DFT results

compound; symmetry; case; method; remark; result
Cs5Rb3Te4; Pm; -; HSE06; doubtful: it includes the strain energy of another functional's geometry; enthalpy of mixing ΔH_mix from the Pnma end members Cs2Te and Rb2Te -1.573 meV atom⁻¹
tetragonal Mg2SiGeAs4; I-4, tetragonal; -; HSE06; -; calculated band gap 1.86 eV
tetragonal AlNi2Pt; I-4m2, tetragonal; -; EAM (force field); -; minimum optical phonon frequency ω_min at the Γ point (imaginary modes negative) 136.5 1/cm
InGaZnO4; R3m; -; optB88-vdW; -; V/N 12.2 Å^3/atom
L12 YAl3; -; -; HSE06; -; V/N 19.1 Å^3/atom
cubic RhW3; Fm-3m, cubic; -; LDA; -; ΔE_f 0.24 eV per atom
NaMgLa2; Pmm2; -; PBEsol; -; V/N 30.9 Å^3/atom
Ru2AlSi; Fm-3m; +1% uniaxial strain along [110]; PET-OMat-S (machine-learned potential); without LO-TO splitting; top zone-centre optical mode 345 1/cm
trigonal AlIn5P4Sb2; P3m1, trigonal; -; PET-OMat-S (machine-learned potential); -; V/N 28.5 Å^3/atom
tetragonal TaBa2O4; I4/mmm, tetragonal; pressure: 2 GPa; HSE12; -; average DOS within approximately ±0.2 eV of the Fermi level 0.207 states/eV per atom
trigonal Hg2Cd3MgS6; P3m1, trigonal; under uniaxial strain of +0.8% in the [11-20] direction; SevenNet-l3i5+D3(BJ) (machine-learned potential); without LO-TO splitting; top zone-centre optical mode 343 1/cm
Cd5OSe4; I-4m2; -; LDA; -; ΔE_f -0.60 eV per atom
ScHAt2; P63/mmc; -; r2SCAN+D3(BJ); -; hole effective mass m_h* harmonically averaged over directions 0.863 mₑ
B2 GaCo; -; [001]–[110] shear strain: +2.25%; HSE06; without LO-TO splitting; top zone-centre optical mode 256 1/cm
tetragonal Au2MoNb2; I4/mmm, tetragonal; -; r2SCAN; -; "average DOS within approximately ±0.2 eV of the Fermi level 0.524 states/eV per atom; isotropically averaged Drude plasma energy 3.772 eV; basal-plane Drude plasma energy ħω_p 3.519 eV; c-axis Drude plasma frequency 4.235 eV; ⟨ρλ⟩ (orientational average) 15.67 10⁻¹⁶ Ω m²; ρλ perpendicular to the c-axis 17.36 10⁻¹⁶ Ω m²"
orthorhombic Y3ZnN; Pmmm, orthorhombic; keeping the MgY3N lattice; PBEsol; without LO-TO splitting; top zone-centre optical mode 387 1/cm
orthorhombic MnSr2O3; Immm, orthorhombic; -; PBEsol+U+SOC; -; "average DOS within approximately ±0.2 eV of the Fermi level 0.110 states/eV per atom; maximum spin magnetic moment on a single atom 3.703 Bohr magnetons; largest single-atom μ_orb (magnitude) 0.005 Bohr magnetons"
hexagonal KIBr2; P6_3/mmc, hexagonal; -; rev-vdW-DF2; -; conduction-band effective mass 0.59 mₑ
tetragonal ZnAgLi2Ba; I4mm, tetragonal; -; HSE06; -; bulk modulus K 21 GPa
orthorhombic NbTaAu2Ag4Se4S4; Pmm2, orthorhombic; -; r2SCAN; -; "hole effective mass m_h* harmonically averaged over directions 0.625 mₑ; max. Γ phonon freq. (computed cell) 384.8 1/cm; enthalpy of mixing ΔH_mix from the P-4m2 end members Ag4Au2TaNbS8 and Ag4Au2TaNbSe8 -3.700 meV atom⁻¹"
Pt3TeSe5; R3; -; MGGAC; -; average DOS within approximately ±0.2 eV of the Fermi level 0.133 states/eV per atom
FeCu2Al4; I4/mmm; -; PET-OMat-S (machine-learned potential); -; V/N 14.1 Å^3/atom
Sr3Lu4O9; R3; -; SevenNet-0 (machine-learned potential); -; "C44 40.53 GPa; Poisson's ratio (Hill) 0.302; isotropic aggregate V_P 5.024 km/s; polycrystalline transverse sound velocity 2.675 km/s; Debye temperature from elastic constants 356.9 K"
rhombohedral Sn3TeSe5; R3, rhombohedral; +1.5% (0001) biaxial strain; rVV10; -; V/N 28.3 Å^3/atom
InPbI2Br; Cm; -; r2SCAN; -; ΔE_f -0.87 eV per atom
monoclinic Zn3CdS3Te; Cm, monoclinic; -; PBEsol; without LO-TO splitting; top zone-centre optical mode 302 1/cm
rhombohedral Hg3PbS2Te2; R3m, rhombohedral; -; HSE06; -; calculated band gap 0.00 eV
monoclinic CuRhTe4; P2/m, monoclinic; under uniaxial strain of -1.6% in the [100] direction; rev-vdW-DF2; -; average DOS within approximately ±0.2 eV of the Fermi level 0.321 states/eV per atom
Zr3S3SeTe2; Cm; -1.5% biaxial strain in the (001) plane; HSE06+D3(BJ); -; calculated lowest direct bandgap 0.825 eV
tetragonal AlGa6ScN8; P-42m, tetragonal; -; r2SCAN; -; "ρ_calc 5.385 g cm⁻³; average nearest-neighbor distance ⟨d_NN⟩ 1.942 Å; length of lattice vector a 4.526 Å; cell parameter along the c axis 9.066 Å; mean distance d_avg of the 4 nearest atoms from the Sc site 2.063 Å"
tetragonal Ti2BiNaO6; P4mm, tetragonal; -; HSE06; -; ΔE_f -2.51 eV per atom
Ca2PbBr6; C2/m; +2.4% biaxial strain in the (001) plane, other dimensions held; LDA; -; calculated band gap 3.18 eV